Task: estimate the r²SCAN result for Pt2Cu2Ge (R-3m).
Answer: imaginary dielectric function ε2 (interband only) at 3 eV 9.3 and imaginary dielectric function ε2 (interband only) at 5 eV 8.5

Q: What does r²SCAN give for Pd3Ca2Ge2 (C2/m)?
A: The imaginary dielectric function ε2 (interband only) at 0.5 eV is 30, the imaginary dielectric function ε2 (interband only) at 0.75 eV is 49, the imaginary dielectric function ε2 (interband only) at 1 eV is 36, the imaginary dielectric function ε2 (interband only) at 1.25 eV is 31, the imaginary dielectric function ε2 (interband only) at 1.5 eV is 21 and the imaginary dielectric function ε2 (interband only) at 2 eV is 12.

Q: What does r²SCAN give for Al2PdRu (Fm-3m)?
A: The imaginary dielectric function ε2 (interband only) at 3 eV is 9.0 and the imaginary dielectric function ε2 (interband only) at 5 eV is 6.0.

Q: What does r²SCAN give for Zn2Cu2Sr (C2/c)?
A: The imaginary dielectric function ε2 (interband only) at 0.5 eV is 105, the imaginary dielectric function ε2 (interband only) at 0.75 eV is 62, the imaginary dielectric function ε2 (interband only) at 1 eV is 42, the imaginary dielectric function ε2 (interband only) at 1.25 eV is 26, the imaginary dielectric function ε2 (interband only) at 1.5 eV is 20 and the imaginary dielectric function ε2 (interband only) at 2 eV is 11.

Q: What does r²SCAN give for Ta6NiRu (Pm-3)?
A: The imaginary dielectric function ε2 (interband only) at 3 eV is 19 and the imaginary dielectric function ε2 (interband only) at 5 eV is 9.5.

Task: estimate the r²SCAN result for Pd2Rh3Ti4 (C2/m).
Answer: imaginary dielectric function ε2 (interband only) at 0.5 eV 88, imaginary dielectric function ε2 (interband only) at 0.75 eV 59, imaginary dielectric function ε2 (interband only) at 1 eV 41, imaginary dielectric function ε2 (interband only) at 1.25 eV 32, imaginary dielectric function ε2 (interband only) at 1.5 eV 28 and imaginary dielectric function ε2 (interband only) at 2 eV 23

Task: estimate the r²SCAN result for Ga2Au2La (P4/nmm).
Answer: imaginary dielectric function ε2 (interband only) at 0.5 eV 67, imaginary dielectric function ε2 (interband only) at 0.75 eV 36, imaginary dielectric function ε2 (interband only) at 1 eV 31, imaginary dielectric function ε2 (interband only) at 1.25 eV 24, imaginary dielectric function ε2 (interband only) at 1.5 eV 21 and imaginary dielectric function ε2 (interband only) at 2 eV 17

Q: What does r²SCAN give for TiPd5Ge (P4/mmm)?
A: The imaginary dielectric function ε2 (interband only) at 3 eV is 20 and the imaginary dielectric function ε2 (interband only) at 5 eV is 6.9.

Q: What does r²SCAN give for Rh3Fe4 (I4/mmm)?
A: The imaginary dielectric function ε2 (interband only) at 0.5 eV is 43, the imaginary dielectric function ε2 (interband only) at 0.75 eV is 42, the imaginary dielectric function ε2 (interband only) at 1 eV is 40, the imaginary dielectric function ε2 (interband only) at 1.25 eV is 40, the imaginary dielectric function ε2 (interband only) at 1.5 eV is 34 and the imaginary dielectric function ε2 (interband only) at 2 eV is 26.

Q: What does r²SCAN give for CuY2Ge (Amm2)?
A: The imaginary dielectric function ε2 (interband only) at 3 eV is 8.1 and the imaginary dielectric function ε2 (interband only) at 5 eV is 9.8.

Q: What does r²SCAN give for Cu4Ca2GeP3 (P-4m2)?
A: The imaginary dielectric function ε2 (interband only) at 0.5 eV is 69, the imaginary dielectric function ε2 (interband only) at 0.75 eV is 39, the imaginary dielectric function ε2 (interband only) at 1 eV is 20, the imaginary dielectric function ε2 (interband only) at 1.25 eV is 17, the imaginary dielectric function ε2 (interband only) at 1.5 eV is 10 and the imaginary dielectric function ε2 (interband only) at 2 eV is 6.0.

Task: estimate the r²SCAN result for Rh3ZrHf2 (P-3m1).
Answer: imaginary dielectric function ε2 (interband only) at 3 eV 9.7 and imaginary dielectric function ε2 (interband only) at 5 eV 13

Q: What does r²SCAN give for NiPtCuGa (F-43m)?
A: The imaginary dielectric function ε2 (interband only) at 0.5 eV is 42, the imaginary dielectric function ε2 (interband only) at 0.75 eV is 18, the imaginary dielectric function ε2 (interband only) at 1 eV is 18, the imaginary dielectric function ε2 (interband only) at 1.25 eV is 19, the imaginary dielectric function ε2 (interband only) at 1.5 eV is 17 and the imaginary dielectric function ε2 (interband only) at 2 eV is 15.

Q: What does r²SCAN give for Sc2Pd2Bi (P4/mbm)?
A: The imaginary dielectric function ε2 (interband only) at 3 eV is 14 and the imaginary dielectric function ε2 (interband only) at 5 eV is 10.

Q: What does r²SCAN give for AlPtSc2 (P4/mmm)?
A: The imaginary dielectric function ε2 (interband only) at 3 eV is 11 and the imaginary dielectric function ε2 (interband only) at 5 eV is 13.

Task: estimate the r²SCAN result for Sr2MgNbO6 (Fm-3m).
Answer: imaginary dielectric function ε2 (interband only) at 0.5 eV 7.0, imaginary dielectric function ε2 (interband only) at 0.75 eV 4.0, imaginary dielectric function ε2 (interband only) at 1 eV 1.2, imaginary dielectric function ε2 (interband only) at 1.25 eV 0.48, imaginary dielectric function ε2 (interband only) at 1.5 eV 0.44 and imaginary dielectric function ε2 (interband only) at 2 eV 0.09